Computed values

compound; symmetry; case; observed; theory; remark; result
CrFeGe; P-62m; -; -; r2SCAN; -; net moment 1.6 μB per atom
Sr2ZrSnO6; P4/mmm; on the lattice of Ba2ZrSnO6; -; r2SCAN; doubtful; hole mass (harmonic mean over directions) 1.206 m_e
Al2PSb; P3m1; -2% uniaxial strain along [11-20]; -; PBEsol; -; mean transverse strain 0.487 %
Sn3Pb5Se7Te; Pm; -; -; LDA; doubtful: it includes the strain energy of another functional's geometry; energy of formation -0.4 eV per atom
Li3OCl; Pm-3m; -; -; HSE06; -; calculated band gap 6.5 eV
In2AlP3; P-3m1; -; -; PET-OMAD-S (machine-learned potential); -; energy of formation -0.1 eV per atom
silicon(IV) oxide; I4/mmm; -; SiO2 (cristobalite): formation enthalpy = -3.142 eV/atom (298 K, marked uncertain); r2SCAN; doubtful: it includes the strain energy of another functional's geometry; energy of formation -3.0 eV per atom
ZrSSe; P3m1; -; -; PBE+D3(BJ); -; "hole mass (harmonic mean over directions) 0.320 m_e; shear modulus (Hill average) 27.46 GPa; Young's modulus (Hill average) 66.68 GPa; elastic constant C11 125.0 GPa; elastic constant C12 25.32 GPa"
Hg2CdTe3; C2; -; -; SCAN; -; calculated smallest direct gap 0.943 eV
lutetium monotelluride; P6_3/mmc; -; -; SCAN; doubtful: it includes the strain energy of another functional's geometry; energy of formation -1.2 eV per atom
In2GaAlO6; P-6m2; -; -; PBE; -; volume 12 Å³ per atom
SiGe; Ama2; +2% uniaxial strain along [010], other dimensions held; -; PBEsol; -; lowest optical phonon at the zone centre (negative if imaginary) 66.62 cm⁻¹